DFT results

monoclinic CdSbO₂I in P2₁/m, monoclinic by DFT-LDA (remark: doubtful: it includes the strain energy of another functional's geometry) -> formation energy -1.2 eV per atom
orthorhombic NbMo in Cmmm, orthorhombic by DFT (PBEsol) -> formation energy -0.1 eV per atom